La2Rh2PdSn3 (Amm2), (001) biaxial strain, ε = +2% by DFT (r2SCAN) -> volume per atom 24.0 Å3/atom
Mg2GeSn3O6 (Cm) by hybrid DFT (HSE06) -> theoretical density 4.565 g/cc, ⟨dNN⟩ 2.063 angstrom, unit cell dimension a 15.85 angstrom, b 5.326 angstrom, cell parameter along the c axis 5.254 angstrom, β (conventional cell) 109.9 °
PbGe2Si3N8 (Pm) by MACE-MPA-0 (machine-learned potential) -> bulk modulus B0 135 GPa
NaYbO2 (R-3m) by DFT-PBEsol -> volume per atom 13.0 Å3/atom
TlSbF4 (C2) by SevenNet-0 (machine-learned potential) (remark: doubtful: it relaxed to a cell whose proportions differ from the given one's by over 8%) -> E_f -2.18 eV atom⁻¹
WC-type ruthenium monoboride, P = 3 GPa by hybrid DFT (HSE06) -> computed energy band gap 0.00 eV
VSnO4 (Pmc21) by r2SCAN+rVV10 -> maximum site-projected spin moment 0.881 μ_B
V2Ni12Si7 (P-3) by DFT (r2SCAN) -> theoretical density 6.799 g/cc, ⟨dNN⟩ 2.290 angstrom, unit cell dimension a 9.231 angstrom, cell parameter along the c axis 3.319 angstrom, average of the 20 shortest interatomic distances from the V site 2.974 angstrom